Simulation summary

PBEsol+DMFT run on cubic Ni3LiC (space group Pm-3m) finished: largest lasting moment of a d shell in the paramagnet = 0.126 μB, largest instantaneous moment of a d shell = 1.032 μB, mass enhancement of the quasiparticles = 1.397
PBEsol+DMFT run on tetragonal FeMn2Ge (space group P4/mmm) finished: largest lasting moment of a d shell in the paramagnet = 2.143 μB, largest instantaneous moment of a d shell = 2.739 μB
PBEsol+DMFT run on FeNi4Cd3 (space group P4/mmm), on the lattice of FeNi4Zn3 finished: largest lasting moment of a d shell in the paramagnet = 2.002 μB, largest instantaneous moment of a d shell = 2.421 μB
PBEsol+DMFT run on trigonal Cu3Al4Co (space group P3m1) finished: largest lasting moment of a d shell in the paramagnet = 0.353 μB, largest instantaneous moment of a d shell = 1.387 μB, mass enhancement of the quasiparticles = 1.446
PBEsol+DMFT run on tetragonal CrLi3O8 (space group I-42m) finished: largest lasting moment of a d shell in the paramagnet = 1.096 μB, largest instantaneous moment of a d shell = 1.825 μB
PBEsol+DMFT run on rhombohedral Pd5Co (space group R32), (0001) biaxial strain, ε = -3% finished: largest lasting moment of a d shell in the paramagnet = 1.879 μB, largest instantaneous moment of a d shell = 2.018 μB, mass enhancement of the quasiparticles = 2.350
PBEsol+DMFT run on rhombohedral perovskite CuLaO3, (0001) biaxial strain, ε = +0.5% finished: largest lasting moment of a d shell in the paramagnet = 0.109 μB, largest instantaneous moment of a d shell = 0.940 μB, mass enhancement of the quasiparticles = 1.317
PBEsol+DMFT run on hexagonal Ti2Ba3O3S4 (space group P6_3) finished: largest lasting moment of a d shell in the paramagnet = 0.045 μB, largest instantaneous moment of a d shell = 1.409 μB
PBEsol+DMFT run on monoclinic TaNb2SiGe5 (space group C2), (001) biaxial strain, ε = -2.4% finished: largest lasting moment of a d shell in the paramagnet = 0.103 μB, largest instantaneous moment of a d shell = 1.720 μB, mass enhancement of the quasiparticles = 1.048
PBEsol+DMFT run on tetragonal NiPt5Co4 (space group P4/mmm), at p = 1.5 GPa finished: largest lasting moment of a d shell in the paramagnet = 1.407 μB, largest instantaneous moment of a d shell = 1.853 μB, mass enhancement of the quasiparticles = 2.938
PBEsol+DMFT run on tetragonal Ti2FeSi2 (space group P4/mbm), (100) biaxial strain, ε = +0.5% finished: largest lasting moment of a d shell in the paramagnet = 0.719 μB, largest instantaneous moment of a d shell = 1.816 μB, mass enhancement of the quasiparticles = 1.874
PBEsol+DMFT run on CaMnO3 (space group Pm-3m) (remark: not the ground state) finished: largest lasting moment of a d shell in the paramagnet = 2.871 μB, largest instantaneous moment of a d shell = 3.083 μB
PBEsol+DMFT run on NbSe2Cl2, 2D sheet, uniaxially strained in-plane by +2%, normal to a shortest lattice vector, remaining dimensions unchanged finished: largest lasting moment of a d shell in the paramagnet = 0.000 μB, largest instantaneous moment of a d shell = 1.579 μB
PBEsol+DMFT run on rhombohedral V4N3 (space group R-3m) finished: largest lasting moment of a d shell in the paramagnet = 0.386 μB, largest instantaneous moment of a d shell = 1.789 μB, mass enhancement of the quasiparticles = 1.418
PBEsol+DMFT run on Ruddlesden–Popper V2Sr3O7 finished: largest lasting moment of a d shell in the paramagnet = 0.485 μB, largest instantaneous moment of a d shell = 1.577 μB, mass enhancement of the quasiparticles = 1.753
PBEsol+DMFT run on TiSiC2 (space group Pmc21) finished: largest lasting moment of a d shell in the paramagnet = 0.000 μB, largest instantaneous moment of a d shell = 1.448 μB